Simulation summary

Formula	Space group	Case	Method	Remark	Result
In5Al3Sb8	Cm	neutral In vacancy (site 4 of 5), 48-atom cell, from the pure elements	MS-PBEl	doubtful: it includes the strain energy of another functional's geometry	energy of formation 2.1 eV
Ca2Fe2P2CN	Imma, no. 74	-	r2SCAN+rVV10	-	electronic density of states near the Fermi level (within about 0.4 eV) 0.265 states/eV per atom; near-E_F spin polarization -3.28 %; maximum local spin moment 1.853 μB; energy of mixing ΔE_mix (reference states: CaFePN and CaFePC, both in space group P4/nmm) -15.94 meV per atom
CuTiGe	Pnma, no. 62	-	hybrid DFT (HSE06)	-	electronic density of states near the Fermi level (within about 0.4 eV) 0.437 states/eV per atom
Sn4Ge3Si3	Cm, no. 8	Bi_{Ge} (site 1 of 3), 1 out of 9	AM05	-	electronic density of states near the Fermi level (within about 0.4 eV) 0.200 states/eV per atom
CuBiO3	Pnma, no. 62	-	hybrid DFT (HSE06)	doubtful	theoretical direct gap E_g,dir 0.356 eV
Ta15Nb	Cmmm, no. 65	-	r2SCAN+SOC	-	electronic density of states near the Fermi level (within about 0.4 eV) 1.323 states/eV per atom
Fe3B4	Immm	-	PET-OMat-S (machine-learned potential)	-	bulk elastic modulus 275 GPa
Al3As2Sb	Pmn21, no. 31	Zn_{Al} (next to 4 As), Zn doping level: 8.33%	DFT (r2SCAN)	-	a-axis length 4.053 Å; cell length b 12.45 Å; lattice parameter c 5.903 Å; average bond length at the dopant site (4 nearest neighbors) 2.478 Å; relative change in volume per atom -0.402 %
InCoTiS3	P21/m, no. 11	In_{Co} (q = 0), pure-element reservoirs, 36-atom supercell	hybrid DFT (HSE06)	doubtful: it includes the strain energy of another functional's geometry	energy of formation 1.5 eV
La2YScO6	Pm	neutral La vacancy (site 2 of 2), 30-atom cell, from the pure elements	LAK	doubtful: it includes the strain energy of another functional's geometry	energy of formation 11.4 eV
InGaP2	P1, no. 1	Ru_{Ga} (site 1 of 2), 1 out of 8	DFT-PBEsol	-	substitutional energy 1.7 eV
Ca6SnSiNF	F-43m, no. 216	-	DFT-PBEsol	-	median optical transition energy 1.917 eV